First-principles data

Task: estimate the HSE06 on r2SCAN geometries result for the I2 stacking fault on (0001) in ZnO (P63mc) (with 10×10²⁰ free electrons per cm³) (remark: not checked against measurements; the cell has little or no gap).
Answer: fault energy per unit area 71.0 mJ/m²

Q: What does DLPNO-CCSD(T)/CBS//B3LYP-D4 plus ωB97M-V/SMD solvation with no outer waters give for the aqueous equilibrium [Ge(OH)4] + H3PO4 ⇌ [Ge(H2PO4)(OH)3(H2O)] (ligand, in any protonation state: phosphate) (remark: not checked against measurements, and ωB97M-V/SMD's mean absolute error on binding constants is 8.1 log units)?
A: The decadic logarithm of Keq at 25 °C is -3.2.

Task: estimate the r2SCAN + transition-state theory with a kT/h prefactor result for an O vacancy in the near-interface region of SiO2 on polar-face 4H-SiC (5.2 Å into the amorphous SiO2 from interface 1, the Si face, (0001), of 4H-SiC against SiO2, total charge 0, reaction: Si-Si + HF → Si-F + H-Si) (remark: one path at one site in one model; not checked against measurements).
Answer: common logarithm of the forward rate coefficient in s⁻¹, with zero-point correction, at 125 °C -3.8, common logarithm of the forward rate coefficient in s⁻¹, with zero-point correction, at 400 °C 3.3, log10 of the reverse-reaction rate per second with zero-point vibrational energy correction, 125 °C -33.8 and log10 of the reverse-reaction rate per second with zero-point vibrational energy correction, 400 °C -14.5

Q: What does HSE06 give for an N vacancy near the interface of a Si3N4 layer on the polar faces of GaN (6.0 Å into GaN from interface 2, N-face GaN (000-1) / Si3N4, 4-fold Ga coordination) (remark: one site in one model; a metastable level; this method missed its lab check)?
A: The energy of the +3/+2 transition level relative to the valence-band edge of GaN is 0.40 eV, the EC − Et (+3/+2, GaN) is 2.81 eV, the +3/+2 trap level above the valence band edge of amorphous Si3N4 is 0.16 eV, the conduction band minimum of amorphous Si3N4 minus the (+3/+2) charge transition level is 4.29 eV, the energy of the +2/+1 transition level relative to the valence-band edge of GaN is 0.35 eV and the EC − Et (+2/+1, GaN) is 2.86 eV.